DFT results

S migration by the interstitial mechanism in TaN in P-6m2 (at rest S takes a site of N and pushes that atom out) was studied in PBEsol on rescaled r2SCAN geometries (remark: not checked against measurements; the small cell strains the interstitial, raising its energy; the small cell strains the saddle, raising its energy; a lower path may have been missed), where its migration barrier for diffusion within the (001) plane (without zero-point energy) equals 4.45 eV and its migration barrier for diffusion within the (001) plane (with zero-point energy from r2SCAN) equals 4.43 eV.